First-principles data

## Ga3PAsSb in C2221
r²SCAN results
calculated density: 5.105 g/cm3
nearest-neighbor distance averaged over all atoms: 2.435 angstrom
lattice parameter a: 5.760 angstrom
unit-cell edge length b: 17.16 angstrom
length of lattice vector c: 5.748 angstrom
mean bond length between the Ga site and its 4 nearest neighbours: 2.491 angstrom

## Sr2Pd2Au2SiGe3 in C2
r²SCAN results
calculated density: 8.440 g/cm3
nearest-neighbor distance averaged over all atoms: 2.672 angstrom
lattice parameter a: 6.294 angstrom
unit-cell edge length b: 10.15 angstrom
length of lattice vector c: 6.331 angstrom
β angle of the conventional unit cell: 90.08 deg

## TaTiGe2Si2 in Amm2
r²SCAN results
calculated density: 7.840 g/cm3
nearest-neighbor distance averaged over all atoms: 2.706 angstrom
lattice parameter a: 4.675 angstrom
unit-cell edge length b: 4.675 angstrom
length of lattice vector c: 8.338 angstrom
mean bond length between the Ti site and its 10 nearest neighbours: 2.729 angstrom

## WZr3Se4Te4 in P3m1
r2SCAN+rVV10 results
calculated density: 6.628 g/cm3
nearest-neighbor distance averaged over all atoms: 2.770 angstrom
lattice parameter a: 3.683 angstrom
length of lattice vector c: 27.38 angstrom
mean bond length between the Zr site and its 6 nearest neighbours: 2.816 angstrom

## W2SiGe3 in C2
r²SCAN results
calculated density: 11.58 g/cm3
nearest-neighbor distance averaged over all atoms: 2.639 angstrom
lattice parameter a: 4.719 angstrom
unit-cell edge length b: 8.224 angstrom
length of lattice vector c: 5.111 angstrom
β angle of the conventional unit cell: 117.5 deg

## ZrCu2Sn in Fm-3m
r²SCAN results
calculated density: 8.513 g/cm3
nearest-neighbor distance averaged over all atoms: 2.774 angstrom
lattice parameter a: 6.407 angstrom
mean bond length between the Sn site and its 8 nearest neighbours: 2.774 angstrom

## Hg5Zn2S7 in I-4m2
r²SCAN results
calculated density: 6.710 g/cm3
nearest-neighbor distance averaged over all atoms: 2.474 angstrom
lattice parameter a: 4.048 angstrom
length of lattice vector c: 41.01 angstrom
mean bond length between the S site and its 4 nearest neighbours: 2.502 angstrom

## RaCaSe2 in R-3m
HSE06 results
calculated density: 5.404 g/cm3
nearest-neighbor distance averaged over all atoms: 3.130 angstrom
lattice parameter a: 4.502 angstrom
length of lattice vector c: 22.27 angstrom
mean bond length between the Ca site and its 6 nearest neighbours: 3.061 angstrom